Calculated properties

At the r²SCAN+D3(BJ)-ATM level, RbSc₂Br₇ in Cmmm, No. 65 (remark: doubtful) shows a hole mass (harmonic mean over directions) of 1.509 m_e.
According to hybrid DFT (HSE06), In₇Sn₂ in P-31m, No. 162 (under biaxial strain of +1.6% in the (11-20) plane, other dimensions fixed) has a lowest optical phonon at the zone centre (negative if imaginary) of 28.50 cm⁻¹.
At the DFT-PBEsol level, Ti4N in Pm-3m (remark: without LO-TO splitting) shows a top optical phonon of 619 cm⁻¹.
According to HSE12s, W₂IrRu in I4/mmm, No. 139 (remark: without LO-TO splitting) has a top optical phonon of 225 cm⁻¹.
At the DFT (r2SCAN) level, In3AlAs2Sb2 in P3m1 (at 6 GPa) shows a lattice constant a of 4.244 Å, a lattice constant c of 14.12 Å, a density of 5.765 g/cm³, a mean distance to the nearest neighbour of 2.573 Å, a shortest distance from As to its first shell of neighbours of 2.409 Å and a longest distance from As to its first shell of neighbours of 2.593 Å.
According to rVV10, Se₄O₉ in R-3, No. 148 (-1% biaxial strain parallel to (0001)) (remark: without LO-TO splitting) has a top optical phonon of 715 cm⁻¹.
At the HSE12s level, MoVC in I-42d, No. 122 shows a volume of 11.5 Å³ per atom.
According to DFT-PBEsol, TiRh₂In in Fm-3m, No. 225 (with the lattice vectors of MgRh₂In) (remark: without LO-TO splitting) has a top optical phonon of 202 cm⁻¹.
At the DFT (r2SCAN) level, Cd₂Hg₃STe₄ in Cm, No. 8 (uniaxial strain ∥ [010]: -1.6%) shows a lattice constant a of 23.69 Å, a lattice constant b of 4.487 Å, a lattice constant c of 6.476 Å, a density of 6.866 g/cm³, a mean distance to the nearest neighbour of 2.719 Å and a shortest distance from Cd to its first shell of neighbours of 2.545 Å.
At the hybrid DFT (HSE06) level, C15 TiCo₂ ([001], [110] shear strain component = +5.4%) shows a lowest optical phonon at the zone centre (negative if imaginary) of -103.4 cm⁻¹.
At the HISS level, alpha′-Ag₃In in Pm-3m, No. 221 (uniaxially strained by +1% along [111], zero transverse strain) shows a density of states within about 0.2 eV of the Fermi level of 0.235 states/eV per atom and a mean Fermi velocity of 14.85 10⁵ m/s.
At the GFN1-xTB (tight binding) level, B2PAs in I-42d (+1.6% biaxial strain in the (100) plane, other dimensions held) shows an energy relative to the unstrained cell of 7.363 meV/atom and a mean in-plane stress, positive in tension of 5.693 GPa.